When monoclinic cesium gallium selenide (CsGaSe₂) (space group C2/c, No. 15) is calculated with PBEsol (remark: doubtful), the electron effective mass is 0.62 m₀.